Calculated properties

| Compound | Space group | System | Method | Remark | Result |
|---|---|---|---|---|---|
| rock salt Al0.67Sc0.33N with Ca on 2.08% of the cation sites and Ti on 2.08% of the cation sites | - | stress-free, one quasi-random Al30Sc16TiCaN48 cell | LDA | the same calculation in r2SCAN+rVV10 missed its lab check | energy above the wurtzite phase 7.2 meV per formula unit |
| amorphous InGaZnO4 with a surface OH density of 6.9 nm⁻² | - | band of the bend of OH bonded to In and Zn (mixed with the Ga-O stretch of O bonded to Ga and Si; the lower in wavenumber of 2 such; one mode per cell) at the reacting site after the step O-H* + O-SiH2(NEt2)* → (O)2SiH2* + HNEt2 (earlier: SiH2(NEt2)2 binds at O-H and loses NEt2 as HNEt2), lateral cell size 1.2 nm² | rev-vdW-DF2 | not checked against measurements; one small patch, and a learned potential made the glass; the product may have lower forms; less sure, as it couples to atoms that were held | absolute IR intensity A per cell (E-field perpendicular to the surface) 17 km/mol |
| a single In adatom at an A step (with a square microfacet) of Ag(111) | - | - | transition-state theory on r2SCAN+rVV10 | this method missed its lab check on barriers; only a scale, as the barrier is under 3 kT | Γ_hop per path on the terrace at 25 °C 1.5e+11 s⁻¹; Γ_hop per path on the terrace at 100 °C 2.1e+11 s⁻¹; Γ_hop per path on the terrace at 250 °C 3.2e+11 s⁻¹; Γ_hop per path on the terrace at 400 °C 4.1e+11 s⁻¹ |
| β-Si3N4(10-10) with 4.5 NH2 and 4.5 NH per nm², after adsorbing 6.0 HCl per nm² | - | removal of one surface atom as SiCl4(g), 1.32 nm² cell | r2SCAN+rVV10 | not checked against measurements; an upper bound | minimum removal energy over the sites sampled, any ligands coming from the surface 3.21 eV |
| OH adsorbed on bare Re(0001) | - | coverage 0.95 per nm², intact | RPBE | the same calculation in r2SCAN+rVV10 missed its lab check | ΔE_ads (negative means binding) -3.20 eV |
| amorphous In-Ga-Zn-O (In:Ga:Zn = 1:3:2) | - | O atom (bonded to 2 Ga and 1 Zn; 2.88 Å from the defect) at interstitial H (charge -1; as a hydroxyl; nearest metals Ga at 2.3 Å, Zn at 2.5 Å, Zn at 3.0 Å, In at 3.2 Å and Zn at 3.4 Å) | r2SCAN | such values missed their lab check; a learned potential made the glass; metals trap two of the electrons, and in HSE06 such forms are almost never as stable as charge +1 | ¹⁷O QCC (C_Q) 4.96 MHz; electric-field-gradient (EFG) asymmetry η 0.15 |
| electrode reaction [VOF2(H2O)3](aq) + e⁻ → [VF2(OH)2(H2O)2]⁻(aq) | - | - | ωB97M-V/SMD//B3LYP-D4 with 12 explicit outer waters | the method's mean absolute error on like measurements is 0.19 V | standard reduction potential vs. SHE 0.16 V |
| 3-atom Cu cluster on the bare, p(2×2)-reconstructed Si(100) surface with buckled dimers | - | most favorable adsorption geometry found, cluster unreacted with the surface | r2SCAN+rVV10 | this method missed its lab check; may include a change of the surface itself; an atom lies within the surface; includes the cost of raising sunken adatoms to the surface; the intact adatom is only metastable | binding energy per atom relative to isolated adatoms (positive = bound) 0.09 eV; energy cost of splitting off one atom as an isolated adatom 0.32 eV |
| palladium monosilicide | #62 | unsupported Ø 0.87 nm nanowire with [010] axial orientation, made, 14-atom Pd7Si7 repeat unit, axial transport at 300 K | PBEsol + non-self-consistent spin-orbit coupling on rescaled r2SCAN geometries | not checked against measurements | G_ball 3.99 G₀; specific ballistic conductance G_b/A 0.520 ×10¹⁵ S/m²; ballistic conductance per unit area relative to bulk 1.06; conductivity relative to bulk at the same constant relaxation time 0.578 |
| Ga dangling bond (backed by three N) with added SH near the interface of HfO2 on GaN(0001) | - | Ga-face GaN(0001)/HfO2, interface no. 1, 0.7 Å on the GaN side | HSE06 | one site in one model; its depth differs with its charge; this method missed its lab check | a_iso (33S, atom with the most spin, q = +1) 47.9 MHz |
| (101)-oriented alpha-cristobalite SiO2 with 4.9 Q3 Si-OH surface sites per nm² | - | band of the bend of OH bonded to Hf (the higher in wavenumber of 2 such; one mode per cell) at the reacting site after the step Hf-O-H* + SiMe3(NMe2) → Hf-O-SiMe3* + HNMe2 (earlier: HfCl4 binds at O-H and loses Cl as HCl, then H2O replaces the grafted group's Cl with OH, releasing HCl (three times)), lateral cell size 1.6 nm² | PBEsol | such values missed their lab check in r2SCAN+rVV10; another conformer than in r2SCAN+rVV10; the product may have lower forms; less sure, as it couples to atoms that were held | harmonic frequency ω 732 cm-1 |
| the gas-phase protolysis Cu(P(CH3)3)(acac) + HCOOH → Cu(P(CH3)3)(HCOO) + Hacac | - | Hacac: acetylacetone (enol), acac: acetylacetonate | collision-limit rate theory on ωB97M-V//ωB97X-D3(BJ) | this method missed its lab check on rates; no saddle was found, and the real rate may be far lower | decadic logarithm of an upper limit on the reaction rate constant in cm³ per molecule per second at 100 °C in the high-pressure limit -9.7; decadic logarithm of an upper limit on the reaction rate constant in cm³ per molecule per second at 200 °C in the high-pressure limit -9.6; decadic logarithm of an upper limit on the reaction rate constant in cm³ per molecule per second at 300 °C in the high-pressure limit -9.5; decadic logarithm of an upper limit on the reaction rate constant in cm³ per molecule per second at 400 °C in the high-pressure limit -9.4 |
| monoclinic hafnia | #14 | C–Sn defect pair (C_O–Sn_Hf), 3-fold Hf-coordinated O site, mean distance 2.08 Å, total magnetic moment 2 μB for q = 0 and 1 μB for q = -1, metastable configuration for q = -1 | HISS | one charge is never the lowest (negative U); the spin is unsure; the host also self-traps holes; such values missed their lab check | vertical emission energy for radiative capture of a hole by the defect in charge state -1 2.73 eV; vertical absorption energy for exciting a valence band electron to the defect at charge 0 4.99 eV |
| c-boron nitride | - | O–S defect pair (O_N–S_N), charge +1, spin 1/2, about Cs symmetry, nucleus: B with 3 N at 1.53 to 1.54 Å and 1 S at 1.78 Å, 2.66 Å from the atom with the most spin | r2SCAN on HSE06 geometries | this charge is never the stable one; in a test radical the isotropic part was over 25% off the all-electron value | isotropic component of the boron-11 hyperfine interaction 27.0 MHz; dipolar hyperfine coupling T of ¹¹B (A∥ = a_iso + 2T) 2.56 MHz |
| Te-substituted AlN (P63mc, N-site dopant fraction 1.39%, dopant density 6.7×10²⁰ cm⁻³) | - | periodic neutral doping, host r2SCAN lattice, single mirror plane at the site, without spin-orbit coupling | r2SCAN | not checked against measurements; one dopant per cell can't show mixed charge states | number of free carriers per dopant atom in the host bands 0.00 |
| amorphous indium gallium oxide with an atomic In:Ga ratio of 1:5 | - | O atom (bonded to 1 In and 2 Ga at 1.84 to 2.12 Å), defect-free, melt-quenched sample 7 | HSE06 on r2SCAN geometries | such values missed their lab check; a learned potential made the glass | ¹⁷O QCC (C_Q) 3.70 MHz |
| Σ13 (31-40)[0001] symmetric tilt grain boundary in AlB2-type TiB2 | - | - | PBEsol + Landauer transport | the same calculation in r2SCAN missed its lab check on pure metals' clean boundaries | RA product 2.75 fΩ m²; mean probability of electron backscattering at the interface 48.7 %; ballistic Landauer conductance per unit area 0.1770 ×10¹⁵ S/m² |
| Si2H6* → SiH3SiH2* + H*, Ir(111), 2.5 Me-amd nm⁻² precoverage | - | 1.61 nm² cell, Me-amd: N,N'-dimethylacetamidinate | r2SCAN+rVV10//rev-vdW-DF2 | not checked against measurements; it may split as it lands; a bond is so stretched that an adsorbate may be little more than its pieces | reaction energy with each species adsorbed separately -2.52 eV |
| HfF4(100) | - | ligand transfer F* + GaCl3 → Cl* + GaFCl2, which hands Cl to a top Hf atom (originally bonded to 6 F), 1.52 nm² cell | RPBE//r2SCAN+rVV10 | r2SCAN+rVV10 missed its lab check on barriers; a higher saddle may lie on the way | activation barrier relative to the adsorbed state 0.54 eV; E_TS − E_separated reactants 0.58 eV; E_a,rev (from the adsorbed products) 0.09 eV; overall barrier including desorption (largest rise from any state to a later one) 0.69 eV |
| Aurivillius-phase SrBi2Ta2O9 | Cmc21 | interstitial Mn | r2SCAN | a lower state may be missing | Mn local moment for q = +1 (PAW sphere) 3.96 Bohr magnetons |
| amorphous phase of TiSi2O6 | - | one CO molecule, at one cell's bottleneck, in a ring of 2 Ti, 4 Si and 6 O atoms, centred 1.91 Å from the nearest atom of the undisturbed glass, closest contact O to O 2.55 Å, at the transition state | r2SCAN+rVV10 | a learned potential made the glass | atoms-in-molecules (AIM) net molecular charge -0.04 e; molecular bond distance d_mol 1.138 angstrom; maximum displacement d_max of any glass atom 0.73 angstrom; distortion energy of the glass matrix 0.39 eV |
| amorphous indium gallium oxide with an atomic In:Ga ratio of 3:1 | - | In atom (bonded to 6 O; 3.06 Å from the defect) at interstitial H (charge -1; as H on metal; nearest metals In at 1.9 Å, In at 1.9 Å, In at 2.4 Å, In at 3.1 Å and In at 3.2 Å) | r2SCAN | such values missed their lab check, which had only other elements; a learned potential made the glass; usually not the lowest form at this charge | ¹¹⁵In NQCC (C_Q) 245 MHz; electric-field-gradient (EFG) asymmetry η 0.89 |
| gaseous Ir(C5Me5)(CO)2 | - | name: dicarbonyl(pentamethylcyclopentadienyl)iridium | G0W0@ωB97X-D3(BJ)//ωB97X-D3(BJ) | not checked against measurements | BE of occupied level 13 (levels counted from the highest, degeneracies grouped) 14.6 eV; BE of occupied level 14 (levels counted from the highest, degeneracies grouped) 14.8 eV; BE of occupied level 15 (levels counted from the highest, degeneracies grouped) 14.8 eV; BE of occupied level 16 (levels counted from the highest, degeneracies grouped) 14.9 eV; BE of occupied level 17 (levels counted from the highest, degeneracies grouped) 15.0 eV; BE of occupied level 18 (levels counted from the highest, degeneracies grouped) 15.3 eV |
| HZO | #7 | Ta–O defect pair (Ta_Hf–O_i), polar orthorhombic phase, Hf and Zr in alternate (001) planes, charge -2, spin 1/2, about C1 symmetry, nucleus: Zr with 7 O at 2.03 to 2.30 Å, 3.42 Å from the atom with the most spin | HSE06 | not checked against measurements | ⁹¹Zr quadrupole coupling constant C_Q 33.3 MHz; EFG asymmetry (V_xx − V_yy)/V_zz 0.89 |
| bare TiN(100) | - | Ti atom (bonded to 4 F, and to N of the surface) of intact adsorbed TiF4, coverage 0.86 per nm² | r2SCAN ΔSCF on r2SCAN+rVV10 geometries | its lab check passed, but had no case like this; less sure for a transition metal in a compound | Ti 2p3/2 binding energy shift relative to the substrate peak 0.70 eV; Ti 2p3/2 XPS shift due to initial-state effects, measured from the substrate's own peak 0.99 eV; final-state component of the Ti 2p3/2 CLS (referenced to the substrate line) -0.29 eV |
| amorphous In-Ga-Zn-O (In:Ga:Zn = 4:1:1) | - | O atom (neighbours Zn at 1.95 Å (which has 4 O), Zn at 1.99 Å (4 O), In at 2.07 Å (5 O), In at 2.20 Å (6 O)), defect-free quenched configuration #6, spectral broadening 1 eV, measured ZnO peak used as the energy calibration standard | LAK with a full core hole on r2SCAN geometries | such values missed their lab check; a learned potential made the glass | photon energy at which the O K-edge absorption cross section first reaches 0.25 Mb 532.16 eV; center of mass of the O K-edge XAS spectrum between 528 and 548 eV 538.42 eV; oxygen K-edge absorption peak energy (1st of 2 peaks) 535.1 eV; O K-edge absorption peak energy (2nd of 2 peaks) 539.6 eV |
| amorphous gallium zinc oxide with an atomic Ga:Zn ratio of 2:1 | - | H atom (neighbours Zn at 1.63 Å (which has 3 O), Ga at 1.77 Å (4 O); nearest O at 2.35 and 2.54 Å) at an O vacancy holding two H (charge 0; as two H on metals; the missing O was bonded to 2 Ga and 2 Zn; nearest metals Zn at 1.7 Å, Ga at 2.0 Å, Ga at 2.2 Å, Zn at 2.4 Å and Zn at 3.5 Å) | LAK on r2SCAN geometries | such values missed their lab check, which had only other elements; a learned potential made the glass | quadrupolar coupling C_Q(²H) 0.072 MHz; electric-field-gradient (EFG) asymmetry η 0.24 |
| WC-type tantalum mononitride | - | vacancy-mediated Re diffusion on the Ta sublattice, path: the lowest for long-range travel within one plane | RPBE | a rival form or path lies close; not checked against measurements | migration volume (positive if pressure raises the barrier) 6.3 Å³; rate of change of the diffusion barrier with equibiaxial tensile strain in the (001) plane -241 meV/%; minimum strain derivative of the migration barrier over orientations, uniaxial stress along [100] (tensile strain positive) -145 meV/%; maximum strain derivative of the migration barrier over orientations, uniaxial stress along [100] (tensile strain positive) -9 meV/% |
| C substituting for O, with H added, near the a-Al2O3/a-InGaZnO4 interface | - | within non-crystalline InGaZnO4, 2.8 Å from interface no. 1 | TASK | one site in one model; the glass itself may hold the carrier; the passivant doesn't stay bonded at the defect; includes a wider rearrangement of the stack; an unsure charge correction; its depth differs with its charge; the same calculation in HSE06 missed its lab check | +7/+3 trap level above the valence band edge of amorphous InGaZnO4 1.67 eV |
| rhombohedral LAO | - | N–vacancy defect pair (N_O–v_Al), minimum-energy configuration at every charge state | HSE06 | rough, as the host's stress is far from linear; not checked against measurements | pressure coefficient of ε(+2/+1) − E_V -11 meV/GPa; shift per unit pressure of the (+2/+1) trap depth measured from the conduction band edge, E_C − E_T 2 meV/GPa |
| sapphire (aluminum oxide) | - | Y–Y defect pair (Y_Al–Y_Al), charge +1, spin 1/2, about C1 symmetry, nucleus: O with 3 Al at 1.88 to 2.01 Å and 1 Y at 2.51 Å, with the most spin | r2SCAN on HSE06 geometries | - | ¹⁷O quadrupolar coupling constant C_Q -8.06 MHz; N↑ − N↓ in the atom's Voronoi cell 0.515 electrons |
| amorphous gallium zinc oxide with an atomic Ga:Zn ratio of 1:2 | - | Ga atom (bonded to 6 O; 3.46 Å from the defect) at an O vacancy holding one H (charge -1; as H on metal; the missing O was bonded to 2 Ga and 1 Zn; nearest metals Zn at 1.8 Å, Ga at 1.9 Å, Ga at 2.1 Å, Zn at 2.7 Å and Ga at 3.4 Å) | r2SCAN | not checked against measurements; a learned potential made the glass; metals trap two of the electrons, and in HSE06 such forms are almost never as stable as charge +1; without the cell's charged background, about 0.2 eV higher per unit of positive charge; with the core hole its sign may differ | Ga 1s BE shift (initial state only) vs. mean Ga BE of the defect-free film -0.03 eV; initial-state Ga 1s core-level binding energy shift relative to the same atom in the defect-free structure 0.02 eV |